{"compound": "RbLiWO4", "space_group": "I-4, No. 82", "method": "DFT-r2SCAN", "theoretical smallest direct gap [eV]": 5.531}